Computed values

[r2SCAN+rVV10] rhombohedral MoSiTe₃ (R3̄): ρ = 5.88 g/cm^3, energy relative to the most stable decomposition products = 115 meV/atom, E_coh per atom = 3.79 eV atom⁻¹
[an optimally tuned hybrid (PBE-based, with a spin-orbit correction)] vacancy-ordered double perovskite caesium titanium bromide: theoretical lowest direct band gap minus fundamental band gap from the optimally tuned hybrid = 0.06 eV
[r2SCAN] tetragonal NiCuBeSi (P4/nmm): ρ = 6.43 g/cm^3, E_coh per atom = 4.52 eV atom⁻¹, D(EF) = 0.23 per eV per atom
[r2SCAN+D4] HfTi2S6 (P-31m): volume per atom = 20.6 Å³ per atom
[PBE] rhombohedral carborundum (R3̄m): magnetic moment per atom = 0.00 Bohr magnetons per atom
[r2SCAN] monoclinic Li₂FeCrS₄ (P2/m): volume per atom = 16.0 Å³ per atom
[r2SCAN] tetragonal Th₂V₄O₁₃ (I4/mmm): ρ = 6.37 g/cm^3, energy relative to the most stable decomposition products = 88 meV/atom, E_coh per atom = 6.56 eV atom⁻¹, D(EF) = 0.24 per eV per atom
[r2SCAN+U fit to orders, mean field] monoclinic vanadium(IV) oxide (P2₁/c): mean-field TC from exchange constants fitted to the energies of magnetic configurations = 181 K